Simulation summary

O₂ molecule at an interstitial site in amorphous InGaZnO with an In:Ga:Zn ratio of 3:2:1, at the edge of a void, settling at charge 0 as a triplet O₂ molecule attached by a 2.50 Å O–In bond, the remaining O having zero metal coordination by HISS (remark: a learned potential made the glass; not checked against measurements, and a related check on crystals missed; one site in one model) → effective correlation energy U 0.68 eV
interstitial H near the interface of amorphous Al2O3 on β-Ga2O3(-201), distance to interface 2 = 1.1 Å, in a-Al₂O₃, CN(O) = 1 at q = +1, CN(Ga) = 1 at q = -1 by HISS (remark: one site in one model; the H stays a proton, with its electrons on the stack's own atoms; the same calculation in HSE06 missed its lab check) → effective correlation energy U (charge 0) -2.67 eV
interstitial H near the interface of amorphous HfO2 on amorphous SiO2, 0.4 Å into the amorphous SiO2 from interface 2, bonded to 1 O at charge +1, bonded to 1 Si at charge -1 by TASK (remark: one site in one model; the H stays a proton, with its electrons on the stack's own atoms; not converged with the cell's size; its depth differs with its charge; the same calculation in HSE06 missed its lab check) → effective correlation energy U (charge 0) -3.10 eV
H interstitial near the nitrided SiO₂/4H-SiC interface on the polar faces, 1.5 Å into the amorphous SiO2 from interface 1, the Si face, (0001), of 4H-SiC against nitrided SiO2, bonded to 1 C at charge +2, bonded to 1 C at charge -1 by HISS (remark: one site in one model; includes a wider rearrangement of the stack; not converged with the cell's size; the same calculation in HSE06 missed its lab check) → effective correlation energy U (charge +1) 1.90 eV, effective correlation energy U (charge 0) 1.42 eV
O_i in a-In-Ga-O (In:Ga = 2:1), where the defect of charge 0 is a peroxide species, first O coordinated to Ga at 2.07 Å and In at 2.31 and 2.55 Å, second to In at 2.14 and 2.19 Å by HSE06 (remark: a learned potential made the glass; not checked against measurements, and a related check on crystals missed; a single hole may be bound too weakly; one site in one model) → effective correlation energy U -1.14 eV
nitrogen substituting for oxygen in amorphous indium gallium zinc oxide (In:Ga:Zn = 1:3:2), O site originally coordinated by three Ga at 1.86, 1.87 and 2.19 Å and one In at 2.30 Å by DD-PBE0 (remark: a learned potential made the glass; not checked against measurements, and a related check on crystals missed; a single hole may be bound too weakly; one site in one model; includes a lasting rearrangement of the glass) → effective correlation energy U -0.66 eV
near-interface O vacancy in Al₂O₃/4H-SiC(0001), Si-face (0001) 4H-SiC/a-Al₂O₃ interface 1, site 2.9 Å into the Al₂O₃, bonded to 3 Al by HISS (remark: one site in one model; includes a wider rearrangement of the stack; not converged with the cell's size; a lower structure may be missing; the same calculation in HSE06 missed its lab check) → effective correlation energy U (charge +1) -1.87 eV
a Si vacancy near the interface of pseudomorphic Si0.5Ge0.5 on Si(001), 3.4 Å into the Si from interface 1, at a site bonded to 4 Si by HISS (remark: one site in one model; the same calculation in HSE06 missed its lab check) → effective correlation energy U (charge +1) 0.30 eV
O_i in a-In-Zn-O (In:Zn = 1:3), site relaxing to a peroxide at q = 0, d(O–Zn) = 1.95 Å and d(O–In) = 2.21 Å on the first O, d(O–Zn) = 1.95, 2.06 Å on the second by DD-PBE0 (remark: a learned potential made the glass; not checked against measurements, and a related check on crystals missed; a single hole may be bound too weakly; one site in one model; includes a lasting rearrangement of the glass) → effective correlation energy U -1.64 eV
near-interface H interstitial in Si₃N₄/Si(001), 8.5 Å into Si, measured from interface 1, 2 Si bonds (q = +1), 1 Si bonds (q = -1) by r2SCAN (remark: one site in one model; the same calculation in HSE06 missed its lab check) → effective correlation energy U (charge 0) -0.05 eV
O₂ as a molecular interstitial in an amorphous oxide with cation composition In:Ga = 1:2, void-adjacent site where it sits as triplet O₂ in charge state 0, neither O bonded to a metal by HISS (remark: a learned potential made the glass; not checked against measurements, and a related check on crystals missed; one site in one model; includes a lasting rearrangement of the glass) → effective correlation energy U -0.37 eV
a-In-Ga-Zn-O (In:Ga:Zn = 4:1:1) containing an O_i defect, at a site where it rests at charge 0 as a peroxide ion, with O bonded to In at 2.32 Å, In at 2.35 Å, Zn at 2.49 Å, and O bonded to In at 2.24 Å, In at 2.27 Å, In at 2.62 Å by HISS (remark: a learned potential made the glass; not checked against measurements, and a related check on crystals missed; a single hole may be bound too weakly; one site in one model; includes a lasting rearrangement of the glass) → effective correlation energy U -1.14 eV
a Ga dangling bond (backed by three As) near the interface of HfO2 on GaAs(110), 0.9 Å into the GaAs from interface 2, the lower (110) face of GaAs against HfO2 by HSE06 (remark: one site in one model; this method failed its lab check on Si and SiC) → effective correlation energy U (charge 0) 0.02 eV
V_O near the SiO₂/Si₀.₅Ge₀.₅(001) interface, Si₀.₅Ge₀.₅ strained to Si, 0.7 Å deep in the a-SiO₂ layer measured from interface 2, bonded to 2 Si by r2SCAN (remark: one site in one model; the same calculation in HSE06 missed its lab check) → effective correlation energy U (charge +1) -1.65 eV
STHs (O-O peroxide defect, q = +2) in a-Ga-Zn-O (Ga/Zn = 2/1), in the few-Å vicinity of a VBM O atom, initially threefold coordinated (Ga 1.85 Å, Zn 1.91 Å, Zn 1.94 Å) by HSE06 (relaxed in HSE06) (remark: a learned potential made the glass; not checked against measurements, and a related check on crystals missed; one site in one model) → effective correlation energy U -0.41 eV
a Ga dangling bond (backed by three As) near the interface of Al2O3 on In0.5Ga0.5As(110), 1.1 Å into the In0.5Ga0.5As from interface 1, the upper (110) face of In0.5Ga0.5As against Al2O3 by HSE06 (remark: one site in one model; a charge may be bound only by the small cell; this method failed its lab check on Si and SiC) → effective correlation energy U (charge 0) -0.19 eV
an O vacancy near the interface of amorphous SiO2 on amorphous InGaZnO4 (model 2), 5.7 Å into the amorphous SiO2 from interface 1, at a site bonded to 2 Si by r2SCAN (remark: one site in one model; the same calculation in HSE06 missed its lab check) → effective correlation energy U (charge +1) -2.23 eV
interstitial O in amorphous In-Zn oxide (In:Zn = 1:1), at a site where it rests at charge 0 as a peroxide ion, with O bonded to Zn at 2.04 Å, In at 2.19 Å, In at 2.21 Å, and O bonded to Zn at 2.16 Å, In at 2.23 Å by DD-PBE0 (remark: a learned potential made the glass; not checked against measurements, and a related check on crystals missed; a single hole may be bound too weakly; one site in one model) → effective correlation energy U -0.16 eV
V_O near the SiO₂/Si₀.₇₅Ge₀.₂₅(110) interface, Si₀.₇₅Ge₀.₂₅ strained to Si, 4.7 Å deep in the a-SiO₂ layer measured from interface 2, bonded to 2 Si by HSE06 (remark: one site in one model; this method missed its lab check) → effective correlation energy U (charge +1) -3.16 eV
V_N near the Si₃N₄/Al₀.₂₅Ga₀.₇₅N interface on the polar faces of Al₀.₂₅Ga₀.₇₅N, Al₀.₂₅Ga₀.₇₅N side of interface 2, the N-face (0001̄) of Al₀.₂₅Ga₀.₇₅N facing Si₃N₄, 3.3 Å in, 1 Al and 3 Ga neighbours by HISS (remark: one site in one model; the same calculation in HSE06 missed its lab check) → effective correlation energy U (charge +1) 2.53 eV, effective correlation energy U (charge 0) -0.95 eV
O₂ molecule at an interstitial site in amorphous InGaZnO with an In:Ga:Zn ratio of 1:1:2, void-adjacent site where it sits as triplet O₂ in charge state 0, neither O bonded to a metal by r2SCAN (remark: a learned potential made the glass; not checked against measurements, and a related check on crystals missed; one site in one model; includes a lasting rearrangement of the glass) → effective correlation energy U -0.53 eV
interstitial H atom close to the interface between SiO₂ and Si(001) (model no. 2), 0.1 Å into Si, measured from interface 2, 2 Si bonds (q = +1), 1 Si bonds (q = -1) by TASK (remark: one site in one model; includes a wider rearrangement of the stack; its depth differs with its charge; the same calculation in HSE06 missed its lab check) → effective correlation energy U (charge 0) 0.41 eV
a-HfO₂/a-InGaZnO₄ interface with a nearby oxygen vacancy, 2.7 Å deep in the a-InGaZnO₄ layer measured from interface 1, bonded to 1 Ga, 1 In and 1 Zn by r2SCAN (remark: one site in one model; a lower structure may be missing; the same calculation in HSE06 missed its lab check) → effective correlation energy U (charge +1) -0.47 eV
a-In-Ga-Zn-O (In:Ga:Zn = 10:1:1) containing an O_i defect, at a site where it rests at charge 0 as a peroxide ion, with O bonded to In at 2.24 Å, Ga at 2.26 Å, In at 2.27 Å, and O bonded to In at 2.14 Å, In at 2.29 Å by HSE06 (relaxed in HSE06) (remark: a learned potential made the glass; not checked against measurements, and a related check on crystals missed; one site in one model) → effective correlation energy U -0.65 eV
N on O's site in amorphous Ga-Zn oxide (Ga:Zn = 5:1), at an O site originally bonded to Ga at 1.85 Å, Ga at 1.85 Å, Ga at 1.89 Å by HSE06 (relaxed in HSE06) (remark: a learned potential made the glass; not checked against measurements, and a related check on crystals missed; one site in one model) → effective correlation energy U -1.16 eV
peroxo species hosting self-trapped holes (charge state +2) in amorphous In-Ga-Zn-O (cation composition 4:2:3), in the few-Å vicinity of a VBM O atom, initially threefold coordinated (Ga 1.83 Å, Zn 1.89 Å, Zn 1.92 Å) by HSE06 (relaxed in HSE06) (remark: a learned potential made the glass; not checked against measurements, and a related check on crystals missed; one site in one model) → effective correlation energy U -0.66 eV
Ga dangling bond back-bonded to three N atoms near the interface of Si₃N₄ on the polar faces of GaN, 0.6 Å from the Si₃N₄/Ga-face GaN(0001) interface (interface 1), on the GaN side by HISS (remark: one site in one model; the same calculation in HSE06 failed its lab check on Si and SiC) → effective correlation energy U (charge 0) 0.65 eV
substitutional N on the O site in amorphous Ga-Zn-O (Ga:Zn = 1:1), parent site O, CN = 4: Ga (1.91 Å), Zn (1.98, 2.00, 2.02 Å) by HSE06 (relaxed in HSE06) (remark: a learned potential made the glass; not checked against measurements, and a related check on crystals missed; one site in one model) → effective correlation energy U -0.35 eV
N on O's site in amorphous In-Ga-Zn oxide (In:Ga:Zn = 2:1:1), at an O site originally bonded to Ga at 1.79 Å, Zn at 1.93 Å, In at 2.08 Å by HISS (remark: a learned potential made the glass; not checked against measurements, and a related check on crystals missed; a single hole may be bound too weakly; one site in one model) → effective correlation energy U 1.04 eV
near-interfacial nitrogen vacancy in the Si₂N₂O/Si(001) system, 2.6 Å deep in the a-Si₂N₂O layer measured from interface 2, bonded to 3 Si by HISS (remark: one site in one model; the defect moves or rebonds away from this site; a lower state of another sort isn't counted; the same calculation in HSE06 missed its lab check) → effective correlation energy U (charge 0) 0.74 eV
self-trapped holes (a peroxide at charge +2) in amorphous In-Ga oxide (In:Ga = 1:1), on atoms within a few Å of an O site at the top of the valence band, originally bonded to Ga at 1.85 Å, In at 2.06 Å, In at 2.16 Å by HISS (remark: a learned potential made the glass; not checked against measurements, and a related check on crystals missed; a single hole may be bound too weakly; one site in one model) → effective correlation energy U -0.71 eV
an interstitial O2 molecule in amorphous In-Ga-Zn oxide (In:Ga:Zn = 1:2:1), at a site beside a void where it rests at charge 0 as a triplet O2 molecule, with O bonded to no metal, and O bonded to Zn at 2.46 Å by HSE06 (remark: a learned potential made the glass; not checked against measurements, and a related check on crystals missed; one site in one model) → effective correlation energy U -0.06 eV